Simulation summary

[BEEF-vdW] monoclinic La5Ta2O12 [C2/m, monoclinic] (remark: doubtful: it includes the strain energy of another functional's geometry): formation energy from the elements = -3.38 eV per atom
[WC] tetragonal RhPtCu2 [P4/mmm, tetragonal]: average DOS within approximately ±0.4 eV of the Fermi level = 1.369 states/eV per atom